r2SCAN+U+rVV10 gives BiFe3O6 (Pc) an enthalpy of formation of -1.6 eV atom⁻¹.
r2SCAN+rVV10 gives CoAgAs (P2₁/m) an enthalpy of formation of -0.1 eV atom⁻¹.